Task: estimate the ωB97M-V//ωB97X-D3(BJ) result for the gas-phase dissociative ionization e⁻ + HfF4(PMe3) → HfF4 + PMe3⁺ + 2 e⁻ (remark: not checked against measurements).
Answer: thermochemical threshold E_th(0 K) 8.69 eV

Q: What does r²SCAN+rVV10 give for the band of the symmetric Si-C stretch of CH3 bonded to Si (mixed with the motion of the slab's own bonds; one mode per cell) at the reacting site after the step SiMe3(NMe2) → SiMe3* + NMe2* on adsorbate-free α-Al₂O₃(0001) (computational cell 1.4 nm² in area) (remark: such values missed their lab check in r2SCAN+rVV10; the product may have lower forms)?
A: The harmonic frequency ω is 659 cm^-1.

Task: estimate the ωB97M-V/SMD//B3LYP-D4 with 12 explicit outer waters and a learned potential's vibrations result for the aqueous conversion of [In(C6H4N3)(H2O)5]²⁺ (octahedral, singlet, ligand bound by 1 ring N) to [In(C6H5N3)(OH)(H2O)4]²⁺ (octahedral, singlet, ligand bound by 1 ring N, protonated at ring N) (balanced by liquid water; ligand, in any protonation state: benzotriazole) (remark: not checked against measurements; unsure by about 10 kJ/mol).
Answer: standard-state Gibbs free energy change (25 °C) 17.0 kJ/mol

Q: What does B2GP-PLYP-D3(BJ)//ωB97X-D3(BJ) give for the gas-phase dissociative electron attachment e⁻ + SiMe3(OtBu) → SiMe2(OtBu)⁻ + CH3 (remark: not checked against measurements)?
A: The thermochemical threshold E_th(0 K) is 2.98 eV.

Task: estimate the HSE06 (partly with r²SCAN force constants) + T-matrix and Boltzmann transport result for Sc on Ga's site in wurtzite GaN (P63mc) (neutral, 1e20 defects/cm³, averaged over directions) (remark: the same calculation in r2SCAN missed its lab check; from a small supercell, whose images affect the defect strongly).
Answer: phonon thermal conductivity at 200 K 267 W/m·K, phonon thermal conductivity at 400 K 133 W/m·K and phonon thermal conductivity at 600 K 88.6 W/m·K

Task: estimate the r²SCAN ΔSCF result for a F_O-Vac_Si pair in α-quartz silica (No. 154) (charge +1, atom: F with 1 Si at 1.58 Å, part of the defect) (remark: such values missed their lab check, which had only other elements; an unsure alignment).
Answer: ΔE_B(F 1s) relative to F_O (q = +1) -3.59 eV and initial-state term of ΔE_B(F 1s) (reference: F on the O site, defect charge +1) -3.87 eV

Q: What does DFT (r2SCAN) give for H interstitial in amorphous In-Ga-Zn-O (In:Ga:Zn = 2:1:1) (charge -1 (hydroxyl), O–Zn bond length 2.09 Å, O–In 2.22 and 2.27 Å, H to next O 1.62 Å) (remark: a learned potential made the glass; this method's wavenumbers just missed their lab check)?
A: The harmonic O–H stretch wavenumber is 3149 cm^-1, the O–H bond length is 0.991 Å and the H Bader charge is 0.60 e.

Task: estimate the rev-vdW-DF2 result for HfI₄ (hafnium tetraiodide) (No. 15) (remark: has imaginary modes).
Answer: maximum phonon frequency without LO-TO splitting 182 cm^-1, zero-point energy 0.016 eV atom⁻¹ and lattice vibrational entropy at T = 298 K per mol of formula units 260.6 J/(mol K)

Task: estimate the PBEsol on r²SCAN geometries result for 1/2[11̄1](110) slip in WSi₂ (tungsten disilicide) (No. 139) (cut at d = 2.34 Å, normal strain ε_⊥ = +3% (tension positive), with the work term of the constant normal stress included) (remark: not checked against measurements).
Answer: unstable SFE with out-of-plane relaxation only 1986 mJ/m²

Q: What does LAK on r²SCAN geometries give for an O atom (bonded to 3 In and 1 Ga; 3.93 Å from the defect) at interstitial H (charge +1; as a hydroxyl; nearest metals In at 2.6 Å, In at 2.6 Å, Ga at 2.8 Å, In at 2.8 Å and In at 3.2 Å) in amorphous InGaO_x (In/Ga = 3/1) (remark: such values missed their lab check; a learned potential made the glass; includes a lasting rearrangement of the glass)?
A: The C_Q (e²qQ/h) of ¹⁷O is 1.64 MHz.

Task: estimate the DFT (r2SCAN) result for an O atom (neighbours Ga at 1.81 Å (which has 4 O), In at 2.10 Å (5 O), In at 2.19 Å (6 O); 2.87 Å from the defect) at an O vacancy (charge +2; the missing O was bonded to 1 In, 1 Ga and 1 Zn; nearest metals Zn at 2.1 Å, Ga at 2.7 Å, In at 2.9 Å, Zn at 3.4 Å and Ga at 3.5 Å) in a-InGaZnO (In:Ga:Zn = 1:2:1) (remark: such values missed their lab check; a learned potential made the glass; includes a lasting rearrangement of the glass).
Answer: C_Q (e²qQ/h) of ¹⁷O 4.31 MHz and asymmetry parameter η of the electric field gradient tensor 0.70

Task: estimate the ωB97M-V//ωB97X-D3(BJ) result for gas-phase fragmentation of the RhCl(NH₂)⁻ anion to Cl⁻ and neutral Rh(NH₂) (remark: not checked against measurements).
Answer: dissociation energy at 0 K 2.19 eV

Q: What does hybrid DFT (HSE06) give for Gd,F-codoped polar orthorhombic ZrO₂ (Pca2₁) with Gd on 3.12% of cation sites and F on 1.56% of anion sites (at zero stress, single quasirandom Zr₃₁GdO₆₃F supercell without domain walls, tensor axes: 1 long axis, 3 along P (P = 0 in fluorite)) (remark: not checked against measurements)?
A: The piezoelectric stress coefficient e33 is -1.39 C/m², the piezoelectric stress coefficient e31 is -1.99 C/m², the piezoelectric stress coefficient e32 is -1.77 C/m², the piezoelectric stress coefficient e15 is -0.32 C/m² and the piezoelectric stress coefficient e24 is 0.64 C/m².

Task: estimate the r²SCAN with HSE06 band edges + a polaron self-interaction correction result for As on N's site in ScAl7N8 (Cm) (an ordered alloy, on the 2a site with 4 Al neighbours at a mean 1.94 Å) (remark: may be too deep; the host's gap may be too narrow).
Answer: transition level ε(0/+1) measured from the VBM 1.47 eV and transition level ε(0/+1) measured down from the CBM 3.87 eV

Q: What does DFT (PBEsol) give for wurtzite GaN with Sb on 33.3% of the cation sites (stress-free, one quasi-random Ga32Sb16N48 cell) (remark: not checked against measurements)?
A: The low-frequency dielectric constant for E ⊥ c, clamped cell is 19.77 and the c-axis static dielectric constant, strain-clamped is 28.42.

Task: estimate the r²SCAN+rVV10 result for Hf₀.₅Zr₀.₅O₂ in the polar orthorhombic Pca2_1 structure with Y replacing 6.25% and Gd replacing 6.25% of the cations, charge-balanced by vacancies on 3.12% of the O sites (zero stress, one Hf₁₄Zr₁₄Y₂Gd₂O₆₂ special quasirandom structure (SQS)).
Answer: CN_eff(Gd) 6.8, mean interatomic distance from Gd to its bonded neighbors 2.316 Å, CN_eff(O) 3.3 and mean interatomic distance from O to its bonded neighbors 2.145 Å

Task: estimate the DFT (r2SCAN) result for an ordered substitutional alloy with Ga occupying 1/4 of the Al sites in AlN (aluminum nitride) (No. 186) (wurtzite, charge-neutral Al₃GaN₄ supercell, space group P3m1, Ga occupying entire (0001) planes, uniaxial tension along [0001], other stress components relaxed).
Answer: true tensile stress σ at ε = 15% 40.4 GPa, true tensile stress σ at ε = 16.2% 39.9 GPa and true tensile stress σ at ε = 17.5% 38.0 GPa

Q: What does rev-vdW-DF2 give for HCHO adsorbed on bare Ru(0001) (coverage 0.99 per nm², intact)?
A: The shortest bond from adsorbate C to surface Ru is 2.13 Å.

Q: What does HSE06 (partly with r²SCAN force constants) + T-matrix and Boltzmann transport give for the Ge_Ga defect in corundum-type gallium(III) oxide (q = +1, defect density 1×10²⁰ cm⁻³, without phonon-carrier scattering, orientational average) (remark: the same calculation in r2SCAN missed its lab check on dopants that give free carriers; the defect's scattering is probably a little low)?
A: The relative decrease in lattice thermal conductivity κ_L at 300 K is 1.8 % and the excess thermal resistivity at 300 K is 1.2 m K/kW.

Q: What does r²SCAN+rVV10 give for a short-circuited capacitor of tetragonal P42/nmc Hf₀.₅Zr₀.₅O₂(100) with Ti-terminated TiN(111) electrodes (8 cation planes thick, ordered alloy, clamped to the polar phase's lattice, pseudocubic indices, fourfold axis in the plane along the polar phase's long axis, rock-salt TiN strained to fit the film, abrupt single-domain model, at the narrower of its two interfaces) (remark: not checked against measurements)?
A: The areal density of contacts between hafnium in the film and titanium in the electrode is 11.4 per nm², the min. contact length (film Hf to electrode Ti) is 2.88 Å and the avg. contact length, film Hf to electrode Ti is 3.22 Å.

Q: What does ωB97M-V//r²SCAN+rVV10 give for Pt(MeCp)Me3 adsorbed on Si(100)-(2×1), with one F on each dimer atom (0.85 intact molecules per nm²) (remark: not checked against measurements)?
A: The adsorbate binding energy E_b (more negative = stronger binding) is -0.56 eV.

Task: estimate the DFT (r2SCAN) result for Si3Ge (P-4m2) with P on 1.56% of the Ge sites (1.9×10²⁰ cm⁻³) (ordered alloy, periodic array of neutral dopants, at the undoped r2SCAN lattice, no spin-orbit coupling) (remark: not checked against measurements; the sampled k-points may miss some valleys).
Answer: Fermi level position above the CBM 0.227 eV

Q: What does r²SCAN + SOC + Boltzmann transport with a constant mean free path give for NaSn₅ (No. 113) (DFT-r2SCAN optimised crystal structure) (remark: not checked against measurements)?
A: The three-axis average of the transverse orbital MR at a field-mean free path product of 100 T nm is 3.4 %, the three-axis average of the transverse orbital MR at a field-mean free path product of 1000 T nm is 130 %, the orbital Δρ/ρ (B ∥ I, three-axis average, Bℓ = 100 T nm) is 0.97 % and the orbital Δρ/ρ (B ∥ I, three-axis average, Bℓ = 1000 T nm) is 13 %.

Task: estimate the rev-vdW-DF2//r²SCAN+rVV10 result for the reaction H* + H* → H2(g) (recombinative desorption) at the two atoms of one dimer (Si-H and C-H) on H-terminated Si(001)-(2×1) (slab model with a 2.36 nm² lateral cell) (remark: r2SCAN+rVV10 missed its lab check on barriers).
Answer: activation energy barrier (E_a) 2.91 eV and reverse barrier height with respect to the products in their adsorbed state 0.86 eV